DFT results

Q: What does HSE06 hybrid DFT give for Cs4Se2TeS3 (P1) (P1 order with 25% unlike pairs)?
A: The lattice constant a is 7.056 Å, the lattice constant b is 6.998 Å, the lattice constant c is 8.511 Å, the density is 3.838 g/cm³ and the mean distance to the nearest neighbour is 2.804 Å.

Task: estimate the DFT (PBEsol) result for Mo2Ga2C (P63/mmc).
Answer: density of states within about 0.2 eV of the Fermi level 0.397 states/eV per atom

Q: What does PET-MAD-S 1.6 (machine-learned potential) give for CdBa2P2 (Cmc2_1) (remark: without LO-TO splitting)?
A: The top optical phonon is 247 cm-1.

Q: What does DFT (PBEsol) give for ordered In0.5Ga0.5As (R-3m) ((11-20) biaxial strain, ε = -0.75%)?
A: The calculated band gap is 0.00 eV.
Measurements on unstrained In0.5Ga0.5As (alloy, F-43m) find a band gap of 0.75 eV.

Task: estimate the DFT-LDA result for Mn4Ta2GeSi (P4/mmm) (constrained to the V2Mn4GeSi lattice).
Answer: calculated band gap 0.00 eV

Q: What does PET-OMAD-S (machine-learned potential) give for LiSc2CSn (P4/mmm)?
A: The volume is 17.0 Å³/atom.

Task: estimate the r2SCAN meta-GGA result for WRu4Al3 (Cmmm).
Answer: volume 13.7 Å³/atom

Q: What does DFT (PBEsol) give for TiHfMg2N4 (P-1) (P2/m ordering)?
A: The volume is 10.4 Å³/atom.

Task: estimate the PET-OMat-S (machine-learned potential) result for Fe5Sn (P-3m1).
Answer: bulk modulus 122 GPa

Task: estimate the MACE-MPA-0 (machine-learned potential) result for Ta2Co8NiGa (P3m1).
Answer: lowest optical phonon at the zone centre (negative if imaginary) 52.54 cm⁻¹

Task: estimate the HSE06 hybrid DFT result for BaPbCl4 (P4/mmm).
Answer: calculated smallest direct gap 4.772 eV, shear modulus (Hill average) 11.50 GPa, Young's modulus (Hill average) 31.10 GPa, elastic constant C11 50.68 GPa, elastic constant C12 31.94 GPa and elastic constant C13 21.57 GPa

Q: What does rVV10 give for AuC2N3 (Cmcm)?
A: The energy of formation is 0.34 eV/atom.

Q: What does DFT (PBEsol) give for Co4HfGe3 (I4/mmm)?
A: The transverse speed of sound in a polycrystal is 2.333 km/s and the elastic Debye temperature is 337.3 K.

Task: estimate the HSE06 hybrid DFT result for TiHf2Se6 (C2/m) (remark: doubtful: it includes the strain energy of another functional's geometry).
Answer: energy of formation -1.44 eV/atom

Q: What does DFT (PBEsol) give for GaCr3C2 (P6_3/mmc) (under uniaxial strain of +0.5% in the [11-20] direction)?
A: The net moment is 0.24 μB/atom.

Q: What does RPA@r²SCAN give for CuNi2Ti3 (P-3m1)?
A: The energy of formation is -0.23 eV/atom.

Task: estimate the HSE06+D3(BJ) result for Nb2Se (P4/nmm) (+2% biaxial strain in the (001) plane, other dimensions held).
Answer: calculated band gap 0.00 eV

Q: What does DFT-LDA give for a sheet of stannic sulfide (+3% equibiaxial in-plane strain)?
A: The energy relative to the unstrained cell is 19.56 meV/atom and the mean in-plane stress, positive in tension is 2.575 N/m.

Task: estimate the r2SCAN meta-GGA result for CrInTe4 (P2/m) (-3% uniaxial strain along [010]).
Answer: net moment 0.00 μB/atom

Q: What does SevenNet-l3i5 (machine-learned potential) give for Al6P2AsSb3 (P3m1)?
A: The lowest optical phonon at the zone centre (negative if imaginary) is 35.60 cm⁻¹.

Task: estimate the DFT (PBEsol) result for hexagonal diamond elemental silicon (P6_3/mmc) (under +2.25% shear between [0001] and [1-100]) (remark: doubtful: the gap is so narrow that the bands may be inverted).
Answer: hole mass (harmonic mean over directions) 0.262 m_e
In the lab, unstrained Si (phase not stated) shows a hole mass of 0.16 m_e (lowest hole mass).

Q: What does v2-sregTM give for V2IrRh (Cmmm) (+1.8% shear strain between [100] and [001])?
A: The density of states within about 0.2 eV of the Fermi level is 0.614 states/eV per atom.

Q: What does DFT (PBEsol) give for vanadium digermanide (P6_222) ((0001) in-plane biaxial strain of +2%, no out-of-plane cell relaxation) (remark: doubtful: the average over energy may be far from the value at the Fermi level itself, and can even change the other way)?
A: The density of states within about 0.2 eV of the Fermi level is 0.621 states/eV per atom.

Q: What does DFT (PBEsol) give for Sn2Cd2MgSe5 (R3m) (R3m ordering, 20% unlike pairs)?
A: The volume is 23.5 Å³/atom.

Q: What does r2SCAN meta-GGA give for Al5Ga2Sb7 (R3m) ((0001) biaxial strain, ε = -1%)?
A: The hole mass (harmonic mean over directions) is 0.164 m_e, the energy relative to the unstrained cell is 2.369 meV/atom and the mean in-plane stress, positive in tension is -1.293 GPa.

Q: What does r²SCAN+D3(BJ) give for Nb2PdSe6 (C2/m) ((100) biaxial strain, ε = -1.5%)?
A: The lattice constant a is 13.48 Å, the lattice constant b is 3.485 Å, the lattice constant c is 8.483 Å, the density is 6.585 g/cm³, the mean distance to the nearest neighbour is 2.542 Å and the shortest distance from Nb to its first shell of neighbours is 2.572 Å.

Q: What does DFT-LDA give for Mg3TeSe2 (Immm) ((010) biaxial strain, ε = -2%)?
A: The calculated band gap is 0.65 eV.

Task: estimate the r2SCAN meta-GGA result for HfNbCoGe2 (C2/m).
Answer: volume 15.6 Å³/atom

Q: What does OFR2 give for nickel (under uniaxial strain of -1.5% in the [111] direction)?
A: The net moment is 0.66 μB/atom.
In the lab, unstrained Ni (Fm-3m) shows a saturation moment per atom of 0.606 μB (at absolute zero).

Q: What does optB88-vdW give for La4Y2Ge3Se3 (C2/m)?
A: The density of states within about 0.4 eV of the Fermi level is 0.364 states/eV per atom.

Q: What does DFT (PBEsol) give for MgFeIr2 (Fm-3m)?
A: The volume is 13.7 Å³/atom.

Task: estimate the HSE06 hybrid DFT result for lead manganese tungstate (P2_1/c) (remark: not the ground state).
Answer: largest spin moment on one atom 4.438 μB